DFT results

DFT-r2SCAN run on orthorhombic Ti₂NbVSi₄ (space group #47) finished: d_max from Si to its first coordination shell = 2.919 Å
DFT-HSE06 run on orthorhombic Y₂O₃ (space group #61) finished: calculated band-gap energy = 6.10 eV; vs measured: Y2O3 (Ia-3): band gap 5.6 eV (approximate)
HSE12s run on hexagonal CoAl₃ (space group #194), [0001] axis strained uniaxially by +0.75% finished: atomic volume = 13.6 Å³ per atom
SevenNet-l3i5+D3(BJ) (machine-learned potential) run on trigonal ZnIn₂GeO₆ (space group #164) finished: atomic volume = 13.1 Å³ per atom
GW (G0W0@HSE06) run on Ca2Ga2O5 (space group Ima2), +1% biaxial strain in the (001) plane finished: calculated direct band gap = 4.620 eV
DFT-PBEsol run on orthorhombic Ca₃Mn₂CoRu₃Sb₆ (space group #22) (remark: doubtful) finished: D(E) averaged from about 0.4 eV below to about 0.4 eV above EF = 0.674 states/eV per atom, spin polarization ratio near the Fermi energy = -12.22 %, max. atomic spin moment ms = 2.793 μ_B
rev-vdW-DF2 run on NbSn2S2Se4 (space group P3m1) finished: D(E) averaged from about 0.2 eV below to about 0.2 eV above EF = 0.481 states/eV per atom
DFT-PBEsol run on IrCo8 (space group I4/mmm) finished: lattice parameter a = 7.452 Å, c-axis length = 3.510 Å, density = 11.31 g cm⁻³, average nearest-neighbor distance ⟨dNN⟩ = 2.427 Å, shortest Co–neighbor distance in the first coordination shell = 2.413 Å, d_max from Co to its first coordination shell = 2.550 Å
PET-OMat-S (machine-learned potential) run on orthorhombic Fe₅Pt₆Ni (space group #65) finished: lowest Γ-point phonon frequency excluding acoustic modes (imaginary reported as negative) = 72.33 1/cm
TM run on rhombohedral TiSHCl (space group #160), (0001) biaxial strain, ε = +1.6% finished: calculated band-gap energy = 1.35 eV
DFT-HSE06 run on Au3AgIn3Sb2 (space group C2221) (remark: doubtful: it includes the strain energy of another functional's geometry) finished: heat of formation = -0.12 eV/atom
LDA+U run on tetragonal Rb₂FeF₅ (space group #123), [001] axis strained uniaxially by -3% finished: magnetic moment per atom = 0.00 μB per atom
r2SCAN+rVV10 run on triclinic TaVSn₂Se₈ (space group #2) finished: lattice parameter a = 7.122 Å, b lattice parameter = 7.153 Å, c-axis length = 7.335 Å, density = 6.217 g cm⁻³, average nearest-neighbor distance ⟨dNN⟩ = 2.592 Å
DFT-PBEsol run on cubic ZrNbMnFe (space group #216) finished: lowest Γ-point phonon frequency excluding acoustic modes (imaginary reported as negative) = 218.0 1/cm
MACE-MPA-0 (machine-learned potential) run on orthorhombic Mg₂ZnS₂Se (space group #36) (remark: without LO-TO splitting) finished: top zone-centre optical mode = 313 1/cm
PET-OMat-S (machine-learned potential) run on TaMoSi2C4 (space group P3m1) (remark: without LO-TO splitting) finished: top zone-centre optical mode = 783 1/cm